First-principles data

rearranged form of amorphous HfO2 with F, then modified (O replaced by 2 F: 5.0 per nm²), recoil ejection of HfF5 from the surface, kick along the outward normal to the group HfF5 as a whole with ligands that it shared with its neighbours, which has 2 Hf-F and 4 F-Hf bonds to the surface and whose Hf lies 1.82 Å below the highest atom, 1.19 nm² cell at 0 K, one trajectory after a recoil of 7.741 eV, the departing fragment being the kicked atoms with any ligands that hung on them, less any that have broken away | r2SCAN molecular dynamics (remark: may be off, as the trajectory didn't conserve energy well; a learned potential made the glass) | departing fragment's kinetic energy normal to the surface at 23.04 fs 5.62 eV | departing fragment's kinetic energy normal to the surface at 53.04 fs 3.16 eV | departing fragment's kinetic energy normal to the surface at 89.04 fs 2.08 eV | departing fragment's kinetic energy normal to the surface at 140.04 fs 1.01 eV | departing fragment's kinetic energy normal to the surface at 212.04 fs 0.46 eV | departing fragment's kinetic energy normal to the surface at 314.03 fs 0.32 eV